First-principles data

amorphous mixed oxide of indium, gallium and zinc in the atomic proportions 10:1:1, O atom (of a hydroxyl; neighbours Zn at 1.99 Å (which has 5 O), In at 2.25 Å (6 O), In at 2.33 Å (5 O); H at 0.988 Å; 0.99 Å from the defect) at interstitial H (charge +1; as a hydroxyl; nearest metals Zn at 2.5 Å, In at 2.8 Å, In at 2.9 Å, In at 2.9 Å and In at 3.0 Å) by r2SCAN (remark: such values missed their lab check; a learned potential made the glass) => quadrupole coupling C_Q of ¹⁷O -5.94 MHz, field-gradient asymmetry η 0.10
amorphous In-Ga-Zn oxide (In:Ga:Zn = 2:3:1), O atom (bonded to 2 In and 2 Ga; 3.19 Å from the defect) at interstitial H (charge -1; as a hydroxyl; nearest metals In at 2.3 Å, Ga at 2.5 Å, Ga at 2.6 Å, Ga at 2.7 Å and Zn at 3.0 Å) by LAK on r2SCAN geometries (remark: such values missed their lab check; a learned potential made the glass; metals trap two of the electrons, and in HSE06 such forms are almost never as stable as charge +1; includes a lasting rearrangement of the glass) => quadrupole coupling C_Q of ¹⁷O 2.71 MHz
InGaZnO$_{4}$ (amorphous, low density, 5.24 g/cm³), O atom (bonded to 2 Ga and 1 Zn; 3.36 Å from the defect) at interstitial H (charge -1; as a hydroxyl; nearest metals Zn at 2.6 Å, In at 2.7 Å, Ga at 3.4 Å, Ga at 3.5 Å and Zn at 3.6 Å) by r2SCAN (remark: such values missed their lab check; a learned potential made the glass; metals trap two of the electrons, and in HSE06 such forms are almost never as stable as charge +1; includes a lasting rearrangement of the glass) => quadrupole coupling C_Q of ¹⁷O 3.88 MHz, field-gradient asymmetry η 0.53
a-InZnO (In:Zn = 1:5), O atom (neighbours Zn at 1.98 Å (which has 4 O), In at 2.05 Å (4 O), In at 2.07 Å (5 O); 2.35 Å from the defect) at an O vacancy (charge +2; the missing O was bonded to 2 In and 2 Zn; nearest metals In at 2.4 Å, In at 2.5 Å, Zn at 2.6 Å, Zn at 2.6 Å and Zn at 3.4 Å) by HSE06 on r2SCAN geometries (remark: such values missed their lab check; a learned potential made the glass) => quadrupole coupling C_Q of ¹⁷O 6.19 MHz, field-gradient asymmetry η 0.42
amorphous In-Ga oxide (In:Ga = 2:1), O atom (bonded to 2 In and 1 Ga; to 3 In and 1 Ga without the defect; 3.03 Å from the defect) at interstitial H (charge +1; as a hydroxyl; nearest metals Ga at 2.5 Å, In at 2.7 Å, In at 2.8 Å, Ga at 3.1 Å and In at 3.1 Å) by r2SCAN (remark: such values missed their lab check; a learned potential made the glass; includes a lasting rearrangement of the glass) => quadrupole coupling C_Q of ¹⁷O 5.02 MHz, field-gradient asymmetry η 0.27
amorphous mixed oxide of indium, gallium and zinc in the atomic proportions 1:2:1, O atom (bonded to 1 In and 2 Ga; 3.20 Å from the defect) at an O vacancy (charge +2; the missing O was bonded to 1 In, 1 Ga and 1 Zn; nearest metals Zn at 2.5 Å, In at 2.8 Å, Ga at 2.9 Å, Ga at 3.2 Å and Zn at 3.3 Å) by LAK on r2SCAN geometries (remark: such values missed their lab check; a learned potential made the glass) => quadrupole coupling C_Q of ¹⁷O 5.85 MHz
amorphous In-Ga-Zn oxide (In:Ga:Zn = 1:1:2), O atom (bonded to 1 Ga and 2 Zn; 2.80 Å from the defect) at an O vacancy with one H 2.2 Å away (charge -1; as H on metal; the missing O was bonded to 2 Ga and 1 Zn; the metals nearest to the vacant site are Ga at 1.6 Å, Zn at 1.7 Å, Ga at 2.7 Å, Zn at 3.1 Å and Zn at 3.2 Å) by HSE06 on r2SCAN geometries (remark: such values missed their lab check; a learned potential made the glass; metals trap two of the electrons, and in HSE06 such forms are almost never as stable as charge +1; includes a lasting rearrangement of the glass) => quadrupole coupling C_Q of ¹⁷O 5.30 MHz
amorphous In-Ga-Zn oxide (In:Ga:Zn = 2:1:1), O atom (bonded to 1 In and 2 Ga; 3.49 Å from the defect) at an O vacancy holding one H (charge -1; as H on metal; the missing O was bonded to 1 In, 1 Ga and 1 Zn; nearest metals Ga at 1.5 Å, In at 1.9 Å, Zn at 2.4 Å, Ga at 3.4 Å and Ga at 3.6 Å) by r2SCAN (remark: such values missed their lab check; a learned potential made the glass; it may ionize in a larger cell; metals trap two of the electrons, and in HSE06 such forms are almost never as stable as charge +1) => quadrupole coupling C_Q of ¹⁷O 5.11 MHz, field-gradient asymmetry η 0.59
a-GaZnO (Ga:Zn = 1:1), O atom (bonded to 2 Ga and 2 Zn; 3.10 Å from the defect) at an O vacancy (charge +2; the missing O was bonded to 1 Ga and 2 Zn; nearest metals Zn at 1.9 Å, Ga at 2.4 Å, Zn at 2.4 Å, Ga at 2.7 Å and Zn at 2.8 Å) by r2SCAN (remark: such values missed their lab check; a learned potential made the glass) => quadrupole coupling C_Q of ¹⁷O -2.26 MHz, field-gradient asymmetry η 0.84
a-InZnO (In:Zn = 2:1), O atom (bonded to 2 In and 2 Zn; 3.45 Å from the defect) at an O vacancy (charge 0; the missing O was bonded to 4 In; nearest metals In at 1.4 Å, In at 2.0 Å, In at 2.4 Å, In at 2.8 Å and Zn at 3.7 Å) by LAK on r2SCAN geometries (remark: such values missed their lab check; a learned potential made the glass; the sign means little, as η is near 1) => quadrupole coupling C_Q of ¹⁷O -2.08 MHz
a-InZnO (In:Zn = 5:1), O atom (bonded to 4 In; 3.14 Å from the defect) at an O vacancy with one H 2.3 Å away (charge -1; as H on metal; the missing O was bonded to 1 In and 2 Zn; the metals nearest to the vacant site are Zn at 1.5 Å, Zn at 1.6 Å, In at 1.8 Å, In at 3.0 Å and In at 3.7 Å) by LAK on r2SCAN geometries (remark: such values missed their lab check; a learned potential made the glass; it may ionize in a larger cell; metals trap two of the electrons, and in HSE06 such forms are almost never as stable as charge +1) => quadrupole coupling C_Q of ¹⁷O 1.91 MHz
a-InGaO (In:Ga = 1:5), O atom (bonded to 2 In and 2 Ga; 3.28 Å from the defect) at interstitial H (charge +1; as a hydroxyl; nearest metals Ga at 2.2 Å, Ga at 2.5 Å, In at 2.6 Å, Ga at 2.8 Å and Ga at 3.0 Å) by HSE06 on r2SCAN geometries (remark: such values missed their lab check; a learned potential made the glass) => quadrupole coupling C_Q of ¹⁷O -2.55 MHz
amorphous mixed oxide of indium, gallium and zinc in the atomic proportions 1:4:1, O atom (bonded to 1 In and 2 Ga; 1.81 Å from the defect) at interstitial H (charge -1; as a hydroxyl; nearest metals Zn at 2.4 Å, Ga at 2.5 Å, Zn at 2.6 Å, Ga at 2.6 Å and In at 3.1 Å) by LAK on r2SCAN geometries (remark: such values missed their lab check; a learned potential made the glass; metals trap two of the electrons, and in HSE06 such forms are almost never as stable as charge +1; includes a lasting rearrangement of the glass) => quadrupole coupling C_Q of ¹⁷O -3.42 MHz
amorphous Ga-Zn oxide (Ga:Zn = 1:5), O atom (bonded to 1 Ga and 3 Zn; 3.80 Å from the defect) at an O vacancy (charge 0; the missing O was bonded to 1 Ga and 3 Zn; nearest metals Ga at 1.6 Å, Zn at 1.7 Å, Zn at 2.6 Å, Zn at 2.8 Å and Ga at 3.2 Å) by HSE06 on r2SCAN geometries (remark: such values missed their lab check; a learned potential made the glass) => quadrupole coupling C_Q of ¹⁷O -3.10 MHz
am-Ga$_{2}$O$_{3}$, O atom (bonded to 3 Ga; 3.22 Å from the defect) at an O vacancy holding one H (charge -1; as H on metal; the missing O was bonded to 3 Ga; nearest metals Ga at 1.7 Å, Ga at 1.7 Å, Ga at 2.0 Å, Ga at 3.3 Å and Ga at 3.3 Å) by HSE06 on r2SCAN geometries (remark: such values missed their lab check; a learned potential made the glass; metals trap two of the electrons) => quadrupole coupling C_Q of ¹⁷O 4.17 MHz
a-InZnO (In:Zn = 1:2), O atom (bonded to 3 In and 1 Zn; 2.97 Å from the defect) at interstitial H (charge -1; as H on metal; nearest metals Zn at 1.9 Å, In at 1.9 Å, Zn at 1.9 Å, Zn at 3.2 Å and Zn at 3.2 Å) by HSE06 on r2SCAN geometries (remark: such values missed their lab check; a learned potential made the glass; usually not the lowest form at this charge; includes a lasting rearrangement of the glass) => quadrupole coupling C_Q of ¹⁷O 3.75 MHz